Mo1 Ta1 W1(010) surface (space group Fmm2, no. 42), 4.5 Å film by PET-OMAD-S (machine-learned potential) => surface energy 2.89 J/m²
Ga6 Ti1 W1(010) surface (space group C2/m, no. 12), 5.7 Å film by PBE => surface energy 1.31 J/m²